First-principles data

When S diffusion along the Σ5 twist grain boundary on the (001) plane of fcc Ir is calculated with RPBE (remark: the same calculation in r2SCAN missed its lab check; may depend on the cell's width), the activation energy in the easiest direction minus the bulk's is -0.58 eV and the activation energy in the easiest direction minus the bulk's, plus the segregation energy is -2.12 eV.